Computed values

We ran r2SCAN meta-GGA on cubic SmAu₂Sn (space group Fm3̄m) and found that its density is 12.46 g/cm^3 and its total DOS at the Fermi energy is 0.311 per eV per atom.